crystal; symmetry; theory; density of states N(E) averaged over approximately EF ± 0.2 eV [states/eV per atom]; average Fermi velocity [10⁵ m/s]
RhNbTaTi; F-43m; r2SCAN meta-GGA; 0.908; 3.002